{"formula": "Sn3Y5", "sg": "P63/mcm", "xc": "r2SCAN", "ρλ along the worst axis [×10⁻¹⁶ Ω m²]": 57.6, "degree of transport spin polarisation [%]": 37}
{"formula": "AlNi2Ca2", "sg": "C2/c", "xc": "r2SCAN", "ρλ along the worst axis [×10⁻¹⁶ Ω m²]": 44.4}
{"formula": "CuNb2Te4", "sg": "P3m1", "xc": "r2SCAN+rVV10", "ρλ along the worst axis [×10⁻¹⁶ Ω m²]": 213}
{"formula": "AlInCu2Rh2Ti2", "sg": "P-4m2", "xc": "r2SCAN", "ρλ along the worst axis [×10⁻¹⁶ Ω m²]": 12.9}